Computed values

- LaPdCuAl5 [Imm2, orthorhombic]: r²SCAN La 5d contribution to N(EF) in states per eV per La atom 0.57, La 4f contribution to N(EF) in states per eV per La atom 0.10, Pd 4d contribution to N(EF) in states per eV per Pd atom 0.12, Cu 3d contribution to N(EF) in states per eV per Cu atom 0.090, Al 3p contribution to N(EF) in states per eV per Al atom 0.24
- YbPtAl [Pnma, orthorhombic]: r²SCAN Yb 5d contribution to N(EF) in states per eV per Yb atom 0.48, Yb 4f contribution to N(EF) in states per eV per Yb atom 1.36, Pt 5d contribution to N(EF) in states per eV per Pt atom 0.22, Al 3p contribution to N(EF) in states per eV per Al atom 0.53
- Y2ZnIn [Fm-3m, cubic]: r²SCAN Y 4d contribution to N(EF) in states per eV per Y atom 1.14, Zn 3d contribution to N(EF) in states per eV per Zn atom 0.013, In 5s contribution to N(EF) in states per eV per In atom 0.029, In 5p contribution to N(EF) in states per eV per In atom 0.080
- Fe3Co2Ni3 [Immm, orthorhombic]: r²SCAN Fe 3d contribution to N(EF) in states per eV per Fe atom 0.47, Co 3d contribution to N(EF) in states per eV per Co atom 0.79, Ni 3d contribution to N(EF) in states per eV per Ni atom 0.38
- Ca2Cu2In [Immm]: r²SCAN Ca 3d contribution to N(EF) in states per eV per Ca atom 0.30, Cu 3d contribution to N(EF) in states per eV per Cu atom 0.064, In 5s contribution to N(EF) in states per eV per In atom 0.029, In 5p contribution to N(EF) in states per eV per In atom 0.69
- RhIr2Zn3Ga3 [P-62m, hexagonal]: r²SCAN Rh 4d contribution to N(EF) in states per eV per Rh atom 0.39, Ir 5d contribution to N(EF) in states per eV per Ir atom 0.45, Zn 3d contribution to N(EF) in states per eV per Zn atom 0.016, Ga 4s contribution to N(EF) in states per eV per Ga atom 0.074, Ga 4p contribution to N(EF) in states per eV per Ga atom 0.38
- Y7SbAs5 [Cmcm, orthorhombic]: r²SCAN+rVV10 Y 4d contribution to N(EF) in states per eV per Y atom 0.43, Sb 5s contribution to N(EF) in states per eV per Sb atom 0.003, Sb 5p contribution to N(EF) in states per eV per Sb atom 0.059, As 4s contribution to N(EF) in states per eV per As atom 0.003, As 4p contribution to N(EF) in states per eV per As atom 0.049
- Ta2InB [P63/mmc, hexagonal]: r²SCAN Ta 5d contribution to N(EF) in states per eV per Ta atom 0.38, In 5s contribution to N(EF) in states per eV per In atom 0.006, In 5p contribution to N(EF) in states per eV per In atom 0.085, B 2p contribution to N(EF) in states per eV per B atom 0.023
- La3Cu2Ga7 [R-3m, rhombohedral]: r²SCAN La 5d contribution to N(EF) in states per eV per La atom 0.74, La 4f contribution to N(EF) in states per eV per La atom 0.077, Cu 3d contribution to N(EF) in states per eV per Cu atom 0.071, Ga 4s contribution to N(EF) in states per eV per Ga atom 0.032, Ga 4p contribution to N(EF) in states per eV per Ga atom 0.25
- Ce4N2Te2S [C2/m, monoclinic]: r²SCAN Ce 5d contribution to N(EF) in states per eV per Ce atom 0.16, Ce 4f contribution to N(EF) in states per eV per Ce atom 1.53, N 2p contribution to N(EF) in states per eV per N atom 0.015, Te 5s contribution to N(EF) in states per eV per Te atom 0.001, Te 5p contribution to N(EF) in states per eV per Te atom 0.023, S 3p contribution to N(EF) in states per eV per S atom 0.010
- Co3CdN [Pm-3m]: r²SCAN Co 3d contribution to N(EF) in states per eV per Co atom 0.77, Cd 4d contribution to N(EF) in states per eV per Cd atom 0.020, N 2p contribution to N(EF) in states per eV per N atom 0.11
- Mg8Pt2Si [Immm, orthorhombic]: r²SCAN Pt 5d contribution to N(EF) in states per eV per Pt atom 0.13, Si 3p contribution to N(EF) in states per eV per Si atom 0.46
- Fe13Ge2 [P-1, triclinic]: r²SCAN Fe 3d contribution to N(EF) in states per eV per Fe atom 0.47, Ge 4s contribution to N(EF) in states per eV per Ge atom 0.048, Ge 4p contribution to N(EF) in states per eV per Ge atom 0.22
- YMg [Cmmm, orthorhombic]: r²SCAN Y 4d contribution to N(EF) in states per eV per Y atom 0.82
- BaCaSn3 [P42/mmc, tetragonal]: r²SCAN Ba 5d contribution to N(EF) in states per eV per Ba atom 0.24, Ca 3d contribution to N(EF) in states per eV per Ca atom 0.25, Sn 5s contribution to N(EF) in states per eV per Sn atom 0.046, Sn 5p contribution to N(EF) in states per eV per Sn atom 0.33
- HfTaAl6 [P4/mmm, tetragonal]: r²SCAN Hf 5d contribution to N(EF) in states per eV per Hf atom 0.50, Ta 5d contribution to N(EF) in states per eV per Ta atom 0.54, Al 3p contribution to N(EF) in states per eV per Al atom 0.074
- FeCoSi [P-62m, hexagonal]: r²SCAN Fe 3d contribution to N(EF) in states per eV per Fe atom 0.49, Co 3d contribution to N(EF) in states per eV per Co atom 0.37, Si 3p contribution to N(EF) in states per eV per Si atom 0.11
- CsCo2P2 [I4/mmm, tetragonal]: r²SCAN Co 3d contribution to N(EF) in states per eV per Co atom 0.54, P 3p contribution to N(EF) in states per eV per P atom 0.29
- Sc3Hf2In3 [Immm, orthorhombic]: r²SCAN Sc 3d contribution to N(EF) in states per eV per Sc atom 0.84, Hf 5d contribution to N(EF) in states per eV per Hf atom 0.72, In 5s contribution to N(EF) in states per eV per In atom 0.018, In 5p contribution to N(EF) in states per eV per In atom 0.20
- ordered Hf0.3Zr0.7 [Immm, orthorhombic]: r²SCAN Hf 5d contribution to N(EF) in states per eV per Hf atom 0.92, Zr 4d contribution to N(EF) in states per eV per Zr atom 0.95
- BaPdSnGe2 [I4mm, tetragonal]: r²SCAN Ba 5d contribution to N(EF) in states per eV per Ba atom 0.22, Pd 4d contribution to N(EF) in states per eV per Pd atom 0.21, Sn 5s contribution to N(EF) in states per eV per Sn atom 0.034, Sn 5p contribution to N(EF) in states per eV per Sn atom 0.27, Ge 4s contribution to N(EF) in states per eV per Ge atom 0.052, Ge 4p contribution to N(EF) in states per eV per Ge atom 0.40
- MoAlP [I4mm, tetragonal]: r²SCAN Mo 4d contribution to N(EF) in states per eV per Mo atom 0.19, Al 3p contribution to N(EF) in states per eV per Al atom 0.014, P 3p contribution to N(EF) in states per eV per P atom 0.024
- Ti3C2 [Fddd, orthorhombic]: r²SCAN Ti 3d contribution to N(EF) in states per eV per Ti atom 0.49, C 2p contribution to N(EF) in states per eV per C atom 0.047
- Ba3Ni4Ga2 [C2/m]: r²SCAN Ba 5d contribution to N(EF) in states per eV per Ba atom 0.53, Ni 3d contribution to N(EF) in states per eV per Ni atom 0.51, Ga 4s contribution to N(EF) in states per eV per Ga atom 0.051, Ga 4p contribution to N(EF) in states per eV per Ga atom 0.64